First-principles data

NbSnSe4, 2D slab, both in-plane lattice constants changed by +2% / DFT (r2SCAN) / mean distance to the nearest neighbour 2.640 Å / height between the outermost atoms 3.035 Å / shortest distance from Sn to its first shell of neighbours 2.748 Å / longest distance from Sn to its first shell of neighbours 2.803 Å
KLaHfTiO6 in F-43m, no. 216 / hybrid DFT (HSE06) (remark: doubtful) / hole mass (harmonic mean over directions) 1.160 m_e
PdPt3GeSi3 in R3m, no. 160 / PET-OMat-S (machine-learned potential) (remark: without LO-TO splitting) / top optical phonon 303 cm-1
cubic quadruple perovskite SrMn7O12 / MACE-MPA-0 (machine-learned potential) / volume 10.8 Å³/atom